Simulation summary

InGaAl3Sb5 (P1), Zn substituting for Al (site 3 of 3), 1 in 9 by DFT-r2SCAN (remark: doubtful) -> substitutional energy 0.54 eV
Y3RuO7 (yttrium ruthenium oxide) (C222_1), Ir(Ru) center, 1 out of 4 by DFT-HSE06 (remark: not the ground state) -> substitutional energy 1.44 eV
In5P2As3 (C2), Te substituting for P, 1 in 6 by DFT-HSE06 (remark: doubtful: it includes the strain energy of another functional's geometry) -> substitutional energy 0.76 eV
intermetallic Zr5Ga4 (P6_3/mcm), Ge(Ga) center (8-fold site), 1 out of 16 by r2SCAN+SOC -> substitutional energy -0.53 eV
intermetallic Sc2IrAl (Fm-3m), Hf(Sc) center, 1 out of 16 by DFT-PBEsol -> substitutional energy 0.36 eV
Pd3Pt2NiGe3 (palladium platinum nickel germanide) (Pm), Ir(Pt) center (4-fold site), 1 out of 8 by DFT-HSE06 -> substitutional energy 0.69 eV
intermetallic SrPt4In (F-43m), Al(In) center, 1 out of 4 by DFT-HSE06 (remark: doubtful: it includes the strain energy of another functional's geometry) -> substitutional energy 0.32 eV
Al4N3P (Pm), O(N) center (site 2 of 3), 1 out of 12 by DFT-r2SCAN -> substitutional energy -0.38 eV
Ni3C (R-3c), Cl substituting for C, 1 in 8 by DFT-HSE06 (remark: doubtful: it includes the strain energy of another functional's geometry) -> substitutional energy 2.13 eV
VAg2AsO6 (P-1), Ge(As) center, 1 out of 4 by DFT-HSE06 (remark: doubtful: it includes the strain energy of another functional's geometry) -> substitutional energy 0.80 eV
InGa2AlP4 (I-4), Sn substituting for Al, 1 in 5 by SevenNet-0 (machine-learned potential) -> substitutional energy 1.23 eV
AlRbPH (P6_3mc), Sn(P) center, 1 out of 18 by r2SCAN+rVV10 -> substitutional energy 2.67 eV